Q: What does r2SCAN+rVV10 shifted to the HSE06 gap give for CsKPtBi2 in Pmma?
A: The calculated absorption onset relative to the band gap is 0.13 eV and the photon energy at which the direct absorption coefficient reaches 10 μm⁻¹ is 1.14 eV.

Task: estimate the r2SCAN+rVV10 shifted to the HSE06 gap result for Na3CuCl6 in R-3m.
Answer: refractive index n (λ = 589 nm) 2.15

Q: What does r2SCAN+SOC give for tetragonal V-Pd-Pt compound VPd2Pt in I4/mmm?
A: The μ_orb of V (spins ∥ [1 −1 0]) is 0.022 μ_B.

Task: estimate the r2SCAN result for TiNiSi-type LaPtSn in Pnma.
Answer: EFG Vzz (Pt) 11.2 ×10²¹ V/m² and η of the EFG at Pt 0.57

Q: What does r2SCAN give for amorphous Sb14Te86?
A: The static relative permittivity is 33.646.

Q: What does r2SCAN give for monoclinic K2AuPO4 in P2_1/m (evaluated at temperature T = 300 K)?
A: The κL along c in a single 100 nm grain is 1.0 W m-1 K-1.

Task: estimate the r2SCAN result for the 197Au Mössbauer spectrum of ScZrAu in Cmcm.
Answer: ΔEQ(Au) 1.10 mm/s, EFG Vzz (Au) 10.3 ×10²¹ V/m² and η of the EFG at Au 0.01

Task: estimate the r2SCAN result for monoclinic hafnium iridium germanide Hf2IrGe2 in C2/m.
Answer: EFG Vzz (Ir) 12.6 ×10²¹ V/m², η of the EFG at Ir 0.95, magnitude of e²qQ/h at the Ir site 249 MHz and highest nuclear quadrupole resonance frequency of iridium 142 MHz

Q: What does r2SCAN+rVV10 give for rhombohedral barium selenide Ba3Se in R-3m?
A: The EFG Vzz (Se) is 1.58 ×10²¹ V/m² and the η of the EFG at Se is 0.46.

Task: estimate the r2SCAN result for orthorhombic La-Ir-In compound LaIrIn in Pnma.
Answer: magnitude of e²qQ/h at the Ir site 529 MHz and highest nuclear quadrupole resonance frequency of iridium 278 MHz

Q: What does r2SCAN+SOC give for HfGeTe in P4/nmm (remark: The undoped crystal's own electrons and holes change the coefficient by 10 μV/K or more up to 10²¹ per cm³ at 300 K, up to 10²¹ at 600 K and up to 10²¹ at 900 K, and the second set's often at heavier doping and lower temperature too. Those values, of which some even have their sign reversed, hang on the overlap, and on giving electrons and holes the same relaxation time. r2SCAN can close a real gap. HSE06 gives these bands no gap)?
A: The undoped a-axis Seebeck coefficient at 300 K is 1 μV/K, the undoped a-axis Seebeck coefficient at 600 K is 1 μV/K, the undoped a-axis Seebeck coefficient at 900 K is 5 μV/K, the intrinsic Scc(300 K) is -9 μV/K, the intrinsic Scc(600 K) is -16 μV/K and the intrinsic Scc(900 K) is -19 μV/K.

Q: What does r2SCAN give for orthorhombic Sr-La-Pt-Au compound SrLaPtAu in Amm2?
A: The EFG Vzz (Pt) is 15.5 ×10²¹ V/m², the η of the EFG at Pt is 0.74, the EFG Vzz (Au) is 13.8 ×10²¹ V/m² and the η of the EFG at Au is 0.48.

Task: estimate the r2SCAN+SOC result for conduction electrons in orthorhombic calcium platinum germanide CaPtGe2 in Immm (remark: The undoped crystal's own electrons and holes change the coefficient by 10 μV/K or more up to 10²⁰ per cm³ at 300 K, up to 10²¹ at 600 K and up to 10²¹ at 900 K, and the second set's often at heavier doping and lower temperature too. Those values hang on the overlap, and on giving electrons and holes the same relaxation time. HSE06 gives these bands no gap).
Answer: thermopower at 300 K for a doping level of 1e+20 cm⁻³ -7 μV/K

Task: estimate the r2SCAN result for half-Heusler TiNiGe in F-43m.
Answer: effective mass of the hole polaron 1.2 m0

Task: estimate the r2SCAN+SOC result for tetragonal Sc-Fe-Cu compound Sc4FeCu3 in P4/mmm.
Answer: MAE density -0.29 MJ/m³ and E_MAE -0.24 meV per magnetic atom

Task: estimate the r2SCAN result for tetragonal KHgAsO4 in I-4.
Answer: magnitude of e²qQ/h at the Hg site 150 MHz and highest nuclear quadrupole resonance frequency of mercury 75.2 MHz